Computed values

When K$_{2}$MgZnSTe$_{2}$ in Cm is calculated with PET-OMat-S (machine-learned potential), the G$_{H}$ is 10.88 GPa, the aggregate Young's modulus Y (VRH) is 27.87 GPa, the Poisson's ratio (Voigt–Reuss–Hill average) is 0.281, the aggregate compressional wave velocity V$_{P}$ is 3.246 km/s, the isotropic aggregate V$_{S}$ is 1.791 km/s and the Debye temperature Θ$_{D}$ from the average sound velocity is 187.5 K.
When Cd$_{2}$BiSbO$_{6}$ in R$\bar{3}$ is calculated with SevenNet-0 (machine-learned potential), the G$_{H}$ is 47.58 GPa, the aggregate Young's modulus Y (VRH) is 125.2 GPa, the C$_{11}$ is 216.1 GPa, the C$_{12}$ is 108.6 GPa, the C$_{13}$ is 77.89 GPa and the C$_{33}$ is 120.6 GPa.
We ran SevenNet-0 (machine-learned potential) on AgZn$_{2}$BO$_{4}$ in I$\bar{4}$2m and found that its G$_{H}$ is 43.56 GPa, its aggregate Young's modulus Y (VRH) is 118.5 GPa, its C$_{11}$ is 218.6 GPa, its C$_{12}$ is 137.2 GPa, its C$_{13}$ is 120.1 GPa and its C$_{33}$ is 140.9 GPa.
When BaTiAs2O8 in P-3 is calculated with SevenNet-0 (machine-learned potential), the G$_{H}$ is 25.75 GPa, the aggregate Young's modulus Y (VRH) is 63.81 GPa, the C$_{11}$ is 79.53 GPa, the C$_{12}$ is 13.06 GPa, the C$_{13}$ is 29.59 GPa and the C$_{33}$ is 62.98 GPa.